{"compound": "KMgSb", "space_group": "P4/nmm", "method": "G0W0 with the Wannier-Mott model (from r²SCAN)", "lowest direct excitonic transition energy from G₀W₀ and the Bethe–Salpeter equation [eV]": 2.32}
{"compound": "zinc carbodiimide", "space_group": "I-42d", "method": "G0W0 with the Bethe-Salpeter equation (from r²SCAN)", "lowest direct excitonic transition energy from G₀W₀ and the Bethe–Salpeter equation [eV]": 5.28, "computed electron–hole binding energy counted in the optical gap E_opt [eV]": 0.78}
{"compound": "LaSr2SbO6", "space_group": "P2_1/c", "method": "G0W0 with the Bethe-Salpeter equation (from r²SCAN)", "lowest direct excitonic transition energy from G₀W₀ and the Bethe–Salpeter equation [eV]": 5.64, "computed electron–hole binding energy counted in the optical gap E_opt [eV]": 0.79}
{"compound": "HfAg3NaTe4", "space_group": "P-43m", "method": "G0W0 with the Bethe-Salpeter equation (from r²SCAN)", "lowest direct excitonic transition energy from G₀W₀ and the Bethe–Salpeter equation [eV]": 2.77, "computed electron–hole binding energy counted in the optical gap E_opt [eV]": 0.32}
{"compound": "hafnium germanate", "space_group": "I4_1/a", "method": "G0W0 with the Bethe-Salpeter equation (from r²SCAN)", "lowest direct excitonic transition energy from G₀W₀ and the Bethe–Salpeter equation [eV]": 6.45, "computed electron–hole binding energy counted in the optical gap E_opt [eV]": 0.59}